Within r2SCAN, polar orthorhombic (Pca21) Hf0.5Zr0.5O2 with Y on 6.25% of the cation sites, compensating vacancies on 1.56% of the O sites and uncompensated vacancies on 1.56% of the O sites (stress-free, one quasi-random Hf15Zr15Y2O62 cell, uniform polarization reversal with oxygen crossing the cation planes, through Pbcm) (remark: not checked against measurements) is found to have a polarization reversal barrier of 162.5 meV per formula unit, an E_reversed − E_initial (dopants fixed in place) of 9.8 meV per formula unit and a spontaneous polarisation along c, taken as half the switched charge of 67.7 μC/cm². Within HSE06 on r2SCAN+rVV10 geometries, wurtzite-structure AlN ((0001) epitaxial film, +2% biaxial strain, polarization reversal of 48 formula units along the lowest path found without constraints) (remark: not checked against measurements) is found to have a polarization reversal barrier of 84.4 meV per formula unit. wurtzite GaN with Ca on 4.17% of the cation sites and Nb on 2.08% of the cation sites (stress-free, one quasi-random Ga45Ca2NbN48 cell, lowest unconstrained path found for polarization reversal in 48 formula units) was studied in r2SCAN+rVV10 (remark: not checked against measurements), where its polarization reversal barrier equals 110.0 meV per formula unit. GaN (wurtzite), Lu content 41.7% of cation sites (σ = 0, Ga28Lu20N48 SQS (one configuration), lowest path found for P reversal of 48 f.u., no constraint on the path) was studied in PBEsol (remark: not checked against measurements), where its polarization reversal barrier equals 64.5 meV per formula unit. polar orthorhombic (Pca21) ZrO2 with Y on 12.5% of the cation sites and F on 6.25% of the anion sites (stress-free, one quasi-random Zr28Y4O60F4 cell, lowest unconstrained path found for polarization reversal in 32 formula units) was studied in LDA (remark: not checked against measurements), where its polarization reversal barrier equals 36.7 meV per formula unit. polar orthorhombic (Pca21) Hf0.5Zr0.5O2 with Gd on 3.12% of the cation sites and Ta on 3.12% of the cation sites (zero stress, single Hf15Zr15GdTaO64 SQS, homogeneous polarization switching via the tetragonal phase) was studied in HSE06 on r2SCAN+rVV10 geometries (remark: not checked against measurements), where its polarization reversal barrier equals 54.5 meV per formula unit. polar orthorhombic (Pca21) Hf0.5Zr0.5O2 with Y on 3.12% of the cation sites, Ga on 3.12% of the cation sites and compensating vacancies on 1.56% of the O sites (stress-free, one quasi-random Hf15Zr15YGaO63 cell, uniform polarization reversal through the tetragonal structure) was studied in HSE06 on r2SCAN+rVV10 geometries (remark: not checked against measurements), where its polarization reversal barrier equals 38.6 meV per formula unit. Within r2SCAN+rVV10, Te-substituted Pca2₁ HfO2, 6.25% of cation sites (unstressed, one Hf30Te2O64 SQS, uniform polarization inversion, SA-type oxygen displacement across the cation planes, Pbcm structure on the path) (remark: not checked against measurements) is found to have a polarization reversal barrier of 175.9 meV per formula unit, an E_reversed − E_initial (dopants fixed in place) of 0.1 meV per formula unit and a spontaneous polarisation along c, taken as half the switched charge of 71.5 μC/cm². Within HSE06 on r2SCAN+rVV10 geometries, AlN (wurtzite), Sc content 8.33% of cation sites ((0001) film, equibiaxial strain +2%, one SQS realization (Al44Sc4N48), lowest unconstrained path found for polarization switching in 48 f.u.) (remark: not checked against measurements) is found to have a polarization reversal barrier of 72.9 meV per formula unit. wurtzite AlN:Y with 8.33% cation substitution and Y columns running along the c axis (stress-free conditions, Al44Y4N48 computational cell, concerted polarization reversal of the whole cell via the layered hexagonal geometry) was studied in r2SCAN (remark: not checked against measurements), where its polarization reversal barrier equals 295.9 meV per formula unit and its E_reversed − E_initial (dopants fixed in place) equals 0.0 meV per formula unit. Within PBEsol, polar orthorhombic (Pca21) Hf0.5Zr0.5O2 with Ca on 6.25% of the cation sites and compensating vacancies on 3.12% of the O sites (stress-free, one quasi-random Hf15Zr15Ca2O62 cell, uniform polarization reversal with the polar and spacer layers swapping roles) (remark: not checked against measurements) is found to have a polarization reversal barrier of 52.7 meV per formula unit, an E_reversed − E_initial (dopants fixed in place) of 44.0 meV per formula unit and a spontaneous polarisation along c, taken as half the switched charge of 44.8 μC/cm². Si-substituted Pca2₁ ZrO2, 3.12% of cation sites (σ = 0, one Zr31SiO64 SQS supercell, coherent polarization reversal with polar/spacer layer exchange) was studied in r2SCAN (remark: not checked against measurements), where its polarization reversal barrier equals 14.5 meV per formula unit, its E_reversed − E_initial (dopants fixed in place) equals 0.1 meV per formula unit and its spontaneous polarisation along c, taken as half the switched charge equals 45.0 μC/cm². Within r2SCAN+rVV10, wurtzite AlN with Nd on 8.33% of the cation sites (stress-free, one quasi-random Al44Nd4N48 cell, lowest unconstrained path found for polarization reversal in 48 formula units) (remark: not checked against measurements) is found to have a polarization reversal barrier of 65.0 meV per formula unit. Pca2₁ ZrO2 with 6.25% Y on cation sites, compensated by vacancies on 1.56% of O sites (uniform switching with polar-spacer interchange, (111) film, ε_biax = 0%, one quasirandom Zr30Y2O63 cell) was studied in r2SCAN+rVV10 (remark: not checked against measurements), where its polarization reversal barrier equals 32.9 meV per formula unit, its E_reversed − E_initial (dopants fixed in place) equals 16.0 meV per formula unit, its spontaneous polarisation along c, taken as half the switched charge equals 47.6 μC/cm² and its out-of-plane spontaneous polarisation equals 27.7 μC/cm². Within HSE06 on r2SCAN+rVV10 geometries, GaN (wurtzite), Lu content 50% of cation sites (σ = 0, Ga24Lu24N48 SQS (one configuration), lowest path found for P reversal of 48 f.u., no constraint on the path) (remark: not checked against measurements) is found to have a polarization reversal barrier of 51.9 meV per formula unit. Within r2SCAN, polar orthorhombic (Pca21) HfO2 with 6.25% Ce on the cation sites, the dopants filling adjacent cation planes in turn, normal to the b axis (polarization flipped uniformly in a stress-free Hf30Ce2O64 cell, polar layers and nonpolar spacers trading roles) (remark: not checked against measurements; another path to the same state is lower) is found to have a polarization reversal barrier of 61.2 meV per formula unit. polar orthorhombic (Pca21) Hf0.5Zr0.5O2 ((001) film at -1% biaxial strain, one quasi-random Hf16Zr16O64 cell, uniform polarization reversal with oxygen crossing the cation planes, through Pbcm) was studied in PBEsol (remark: not checked against measurements), where its polarization reversal barrier equals 153.1 meV per formula unit and its spontaneous polarisation along c, taken as half the switched charge equals 66.3 μC/cm². Within HSE06 on r2SCAN+rVV10 geometries, Pca2₁ ZrO2 with 3.12% Ba on cation sites, compensated by vacancies on 1.56% of O sites ((001) film, equibiaxial strain +3%, one SQS realization (Zr31BaO63), lowest unconstrained path found for polarization switching in 32 f.u.) (remark: not checked against measurements) is found to have a polarization reversal barrier of 46.0 meV per formula unit. N-doped Pca2₁ HfO2 with N substituting on 3.12% of the anion sublattice and compensating O vacancies on 1.56% of O sites (polarization flipped uniformly in a stress-free Hf32O61N2 cell, polar layers and nonpolar spacers trading roles) was studied in PBEsol (remark: not checked against measurements; another path to the same state is lower), where its polarization reversal barrier equals 111.4 meV per formula unit. polar orthorhombic (Pca21) Hf0.5Zr0.5O2 with Ge on 3.12% of the cation sites and uncompensated vacancies on 3.12% of the O sites (stress-free, one quasi-random Zr16Hf15GeO62 cell, uniform polarization reversal with oxygen crossing the cation planes, through Pbcm) was studied in LDA (remark: not checked against measurements), where its polarization reversal barrier equals 128.7 meV per formula unit, its E_reversed − E_initial (dopants fixed in place) equals 14.3 meV per formula unit and its spontaneous polarisation along c, taken as half the switched charge equals 65.4 μC/cm². Within r2SCAN+rVV10, Sn-substituted Pca2₁ HfO2, 12.5% of cation sites (σ = 0, Hf28Sn4O64 SQS (one configuration), lowest path found for P reversal of 32 f.u., no constraint on the path) (remark: not checked against measurements; the saddle is unconfirmed) is found to have a polarization reversal barrier of 46.3 meV per formula unit. Pca2₁ Hf0.5Zr0.5O2 with 6.25% Sc on cation sites, compensated by vacancies on 1.56% of O sites ((001) film with ε_xx = ε_yy = -2% in the film plane, one Hf15Zr15Sc2O63 SQS supercell, homogeneous reversal via space group Pbcm, O atoms traversing the cation planes) was studied in r2SCAN (remark: not checked against measurements), where its polarization reversal barrier equals 143.0 meV per formula unit, its E_reversed − E_initial (dopants fixed in place) equals 2.4 meV per formula unit and its spontaneous polarisation along c, taken as half the switched charge equals 66.5 μC/cm². Within r2SCAN, Pca21-phase Hf0.5Zr0.5O2 doped with 6.25% Ga and 6.25% Sc (cation-site basis) and containing 3.12% compensating O vacancies (O-site basis) (zero stress, single Hf14Zr14Ga2Sc2O62 SQS, homogeneous polarization switching via the tetragonal phase) (remark: not checked against measurements; a more distorted form of the stress-free polar phase is lower; includes an atom's hop to another site) is found to have a polarization reversal barrier of 40.8 meV per formula unit, an E_reversed − E_initial (dopants fixed in place) of 31.3 meV per formula unit and a spontaneous polarisation along c, taken as half the switched charge of 42.1 μC/cm². Within LDA, Sn-substituted Pca2₁ HfO2, 18.8% of cation sites (σ = 0, one Hf26Sn6O64 SQS supercell, coherent polarization reversal with polar/spacer layer exchange) (remark: not checked against measurements) is found to have a polarization reversal barrier of 64.7 meV per formula unit, an E_reversed − E_initial (dopants fixed in place) of -1.2 meV per formula unit and a spontaneous polarisation along c, taken as half the switched charge of 51.9 μC/cm².